Computed values

According to GGA-PBE, ZrSiSe$_4$ (space group P$\bar{4}$m2) (1 GPa) has an average DOS within approximately ±0.2 eV of the Fermi level of 0.172 states/eV per atom.